Computed values

PET-OMat-S (machine-learned potential) gives Co2GeLa4Si3 [Cm] a VRH shear modulus G of 31.06 GPa, an aggregate Young's modulus Y (VRH) of 81.82 GPa, a highest Γ-point phonon frequency of the simulation cell of 319.8 cm-1, an alloy formation enthalpy from the C2/m parent compounds La2CoGe2 and La2CoSi2 of 10.96 meV atom⁻¹, a ν_H of 0.317 and an isotropic aggregate V_P of 4.351 km s⁻¹.
GGA-PBEsol predicts that Ga3Ge2PtSc2Y [Amm2] has a Debye temperature derived from elastic moduli of 314.9 K.
SOGGA predicts that the O4WZn2(001) surface [C2/c] (8.7 Å film) (remark: doubtful: the cells may differ in a second way, such as a distortion that only some of them made, so their differences needn't come from the stated change) has a theoretical bandgap energy of 1.56 eV.
LDA (VWN) predicts that Sc8Pd4AgHgIn2 [P2/m] has a mean density of states in a window of roughly ±0.4 eV centred on E_F of 0.869 states/eV per atom.
OFR2 predicts that Sb substituting for Ta in D022 TaAl3 [I4/mmm] (1 in 9) has a mean density of states in a window of roughly ±0.4 eV centred on E_F of 0.325 states/eV per atom.
r²SCAN-L gives RuPt [P4/mmm] a mean density of states in a window of roughly ±0.2 eV centred on E_F of 1.465 states/eV per atom and a mean magnitude of the group velocity on the Fermi surface of 4.467 10⁵ m/s.
GGA-PBEsol gives a Sr atom occupying a K lattice site (Sr_{K}) in Ag2K2Se4Ti [C222] (1 in 8) a net spin magnetization integrated over the cell of 0.996 Bohr magnetons and a largest local magnetic moment (spin contribution) of 0.239 Bohr magnetons.
GAM predicts that a neutral Cs vacancy (4-fold site) in Cs4NiAs2 [R-3m] (28-atom cell) has a net spin magnetization integrated over the cell of 7 Bohr magnetons and a largest local magnetic moment (spin contribution) of 0.762 Bohr magnetons.
r2SCAN meta-GGA gives Zn substituting for Pd in Y2Pd6B [Fm-3m] (1 in 24) a lattice parameter a of 8.360 Å, a mean shortest interatomic distance from the doping site of 2.211 Å and a relative variation of the volume per atom of 0.256 %.
r²SCAN+D3(BJ)-ATM gives the Au4LaMg2Zn(11-20) surface [R-3m] (11.3 Å film) a theoretical bandgap energy of 0.00 eV.
r2SCAN meta-GGA gives CGe7 [Pmm2] a lattice parameter a of 3.815 Å, a cell parameter along the b axis of 7.671 Å and a unit cell dimension c of 5.397 Å.
rev-vdW-DF2 predicts that the Ba4GeSi(11-20) surface [R-3m] (11.1 Å film) (remark: doubtful: it includes the strain energy of another functional's geometry) has a γ_surf of 0.50 J/m².
r2SCAN meta-GGA gives the neutral Sc vacancy (V_{Sc}) (site 2 of 3) in Al4N8Sc3Y [Cm] (64-atom cell, from the pure elements) a defect formation enthalpy ΔH_f of 8.93 eV.
DFT-LDA predicts that the AuScSi(11-20) surface [P-6m2] (8.4 Å film) has an E_vac − E_F of 4.53 eV.
HISS gives an atomically thin sheet of F6MoZn an ionization potential of 8.79 eV.
r2SCAN meta-GGA predicts that K3N (potassium nitride) [P63/mcm] has a mean density of states in a window of roughly ±0.4 eV centred on E_F of 0.823 states/eV per atom.
HSE06 hybrid DFT predicts that the (11-20) surface of KICl2 [P63/mmc] (10.0 Å film) has a theoretical minimum direct band gap of 3.291 eV.
WC gives the (100) surface of Mg2Cd3S5 [I-4m2] (4.1 Å film) an ionization potential of 6.13 eV.
r²SCAN+SOC gives a Pb atom occupying a Ti lattice site (Pb_{Ti}) in TiB (titanium monoboride) [Pnma] (12.5% Pb) a mean density of states in a window of roughly ±0.4 eV centred on E_F of 0.459 states/eV per atom.
GGA-PBEsol gives a Pb atom occupying a Pt lattice site (Pb_{Pt}) in Al3CuPt2 [P-4m2] (1 in 8) a mean density of states in a window of roughly ±0.4 eV centred on E_F of 0.413 states/eV per atom.
EAM (force field) gives the AgCu9(101) surface [P4/m] (12.2 Å film) a γ_surf of 1.45 J/m².
optB88-vdW gives an atomically thin sheet of BiHfTe [R-3m] (2 layers) a theoretical bandgap energy of 0.00 eV.
r²SCAN+SOC predicts that the neutral Mo vacancy (V_{Mo}) (6-fold site) in Mo10PSi5 [C2] (32-atom cell, from the pure elements) has a defect formation enthalpy ΔH_f of 1.12 eV.
HSE06 hybrid DFT predicts that the Cu2V(10-10) surface [P6/mmm] (14.3 Å film) has a theoretical bandgap energy of 0.00 eV.
GGA-PBEsol gives CaO3Zn2 [P3m1] a theoretical largest gap near E_F of 1.170 eV and a theoretical energy separation between the highest filled and lowest empty states of 1.170 eV.
r2SCAN meta-GGA predicts that SrIrGaO6 [P312] has a mean density of states in a window of roughly ±0.4 eV centred on E_F of 0.645 states/eV per atom.
HSE06 hybrid DFT predicts that the MgPPd3(010) surface [P21/m] (7.8 Å film) has a mean density of states in a window of roughly ±0.2 eV centred on E_F of 0.356 states/eV per atom.
r2SCAN meta-GGA predicts that Al2Co3Cu [P4/mmm] (remark: doubtful) has a mean atomic volume of 11.3 A^3/atom.
rMS-RPBEl predicts that a Ta atom occupying a Zr lattice site (Ta_{Zr}) in Al3Au2Hf2RhZr [Amm2] (1 in 4) (remark: doubtful: it includes the strain energy of another functional's geometry) has a ΔE_sub of 1.45 eV.
r²SCAN+rVV10 gives neutral antisite W on the Se sublattice (W_{Se}) (site 5 of 8) in MoSe8Ta2W [P1] (24-atom cell) a mean density of states in a window of roughly ±0.4 eV centred on E_F of 0.299 states/eV per atom.
r2SCAN meta-GGA predicts that Bi2OS2 [Cmc21] has a lattice parameter a of 3.924 Å, a cell parameter along the b axis of 15.35 Å, a unit cell dimension c of 7.527 Å, a theoretical density of 7.295 g/cm3, a nearest-neighbor distance averaged over all atoms of 2.444 Å and a mean Bi NN distance of 2.270 Å.
r2SCAN meta-GGA gives Co2CrW [P4/mmm] a lattice parameter a of 3.600 Å and a unit cell dimension c of 3.610 Å.